{"formula": "SrTaH7", "sg": "P21/m", "case": "at 12 GPa", "xc": "HSE06", "relative change in volume ΔV/V0 [%]": -16.26}
{"formula": "hexagonal Sc2S", "sg": "P63mc", "case": "at 3 gigapascals", "xc": "r²SCAN", "relative change in volume ΔV/V0 [%]": -3.501}